## CuAl8, (100) surface slab, around 8 Å thick, {110} surface in the parent cubic setting, substitutional Ga on the outermost Al sites
GGA-PBEsol results
work function: 4.0 eV

## Sr2LaTe3 (P-3m1)
r²SCAN results
formation energy: -1.9 eV/atom

## ZrIrCu (Cmcm)
HSE results
calculated band gap: 0.0 eV

## Zr4RhGe (I422), (100) facet, 13.1 Å thin film
HSE results
work function: 3.1 eV

## Y3BiO3 (P-1), selenium replacing oxygen (site 3 of 3), 1 of 12 replaced
r²SCAN results
lattice constant a: 3.949 Å
lattice constant b: 6.851 Å
lattice constant c: 10.82 Å
mean distance from the doped site to its 4 nearest neighbours: 2.756 Å
change in volume per atom: 4.300 %

## Sc6Au5Ag (Cmmm), (010) facet, 7.2 Å thin film
r²SCAN results
work function: 3.6 eV

## CsK3In6 (I4mm)
GGA-PBEsol results
remark: doubtful: the cell and its end members may not have kept one structure
energy of mixing from Cs2In3 and K2In3 in the I4/mmm structure: 6.838 meV/atom

## WPt2Si3 (Pmc21)
revTPSS results
remark: doubtful: it includes the strain energy of another functional's geometry
formation energy: -0.6 eV/atom

## Ti5NbZn6 (Immm)
HSE results
remark: doubtful: it includes the strain energy of another functional's geometry
formation energy: -0.2 eV/atom

## Ba3Al2GeSi (Imm2)
PET-MAD-S 1.6 (machine-learned potential) results
shear modulus (Hill average): 23.38 GPa
Young's modulus (Hill average): 57.99 GPa
Poisson's ratio (Hill average): 0.240
longitudinal speed of sound in a polycrystal: 4.016 km/s
transverse speed of sound in a polycrystal: 2.348 km/s
elastic Debye temperature: 244.9 K

## Sr2Ni3 (Immm), (100) surface, 8.4 Å film
HISS results
calculated band gap: 0.0 eV

## Hf3Co3Ga (Cmcm)
r²SCAN results
density of states within about 0.4 eV of the Fermi level: 0.740 states/eV per atom

## Ti3SiO8 (P2/m), neutral missing titanium atom (site 1 of 2), 48-atom simulation cell
optPBE-vdW results
remark: doubtful: the moment doesn't fit the electron count, so bands are partly filled on this k-mesh
calculated widest gap near the Fermi level: 1.700 eV
calculated gap between filled and empty levels: 0.000 eV

## BaY2O4 (Cmcm), neutral missing yttrium atom, pure-element reservoirs, 28-atom supercell
HSE results
remark: doubtful: it includes the strain energy of another functional's geometry
formation energy: 13.0 eV

## Ca2Mg5Y (I4/mmm), (100) facet, 10.7 Å thin film
r²SCAN+D3(BJ)-ATM results
density of states within about 0.2 eV of the Fermi level: 0.702 states/eV per atom

## CaMgAu2 (R-3m), (11-20) facet, 4.7 Å thin film
HSEsol results
remark: doubtful: it includes the strain energy of another functional's geometry
surface energy: 0.9 J/m2

## Fe5CoNi4 (P4/mmm), lithium replacing nickel (site 2 of 2), 25% Li-doped
GGA-PBEsol results
density of states within about 0.4 eV of the Fermi level: 1.028 states/eV per atom
spin polarisation near the Fermi level: -26.60 %
net spin moment of the cell: 15.53 μB
largest spin moment on one atom: 2.584 μB

## LiTl2GaF6 (P-3m1)
AM05 results
calculated widest gap near the Fermi level: 4.859 eV
calculated gap between filled and empty levels: 4.859 eV

## SrCo2PAs (I4mm), (100) facet, 5.7 Å thin film
GGA-PBEsol results
surface energy: 1.4 J/m2

## Li2BrI (Cm), (010) facet, 8.6 Å thin film
PET-OMat-S+D3(BJ) (machine-learned potential) results
surface energy: 0.3 J/m2

## Mo3InS3 (P63/m), neutral indium interstitial, 28-atom simulation cell
r²SCAN results
remark: doubtful
net spin moment of the cell: 0.300 μB
largest spin moment on one atom: 0.051 μB

## ZrNbMoN3 (P-3m1), indium replacing molybdenum, 1 of 8 replaced
GGA-PBEsol results
density of states within about 0.4 eV of the Fermi level: 0.399 states/eV per atom

## Gd4RhIn (F-43m), Ge substituting for In, 1 in 4
GGA-PBEsol results
lattice constant a: 13.50 Å
mean distance from the doped site to its 12 nearest neighbours: 3.277 Å
change in volume per atom: -1.274 %

## Ta4Ni3PtSi4 (P-43m)
r²SCAN results
density of states within about 0.4 eV of the Fermi level: 0.771 states/eV per atom
energy of mixing from TaPtSi and TaNiSi in the F-43m structure: -6.247 meV/atom

## Hf3Rh4In (R-3m)
r²SCAN results
density of states within about 0.4 eV of the Fermi level: 0.652 states/eV per atom

## Nb2IrCo3 (P63/mmc), (10-10) facet, 8.2 Å thin film
r²SCAN+rVV10 results
surface energy: 3.0 J/m2

## ZrTaAg (P4/nmm), (100) facet, 6.8 Å thin film
GGA-PBEsol results
work function: 3.8 eV

## K3Cl2I (P-3m1), (11-20) surface, 9.2 Å film
HLE16 results
electron affinity: 1.6 eV

## Co3Si (P63/mmc), Sb substituting for Si, 1 in 6
GGA-PBEsol results
density of states within about 0.4 eV of the Fermi level: 1.371 states/eV per atom

## Co2Pt (I4/mmm), (110) facet, 7.4 Å thin film
HSE results
work function: 4.7 eV

## IrCoCuSi (F-43m)
GGA-PBEsol results
lattice constant a: 5.712 Å

## GdLuO3 (Pnma)
HSE results
largest spin moment on one atom: 6.925 μB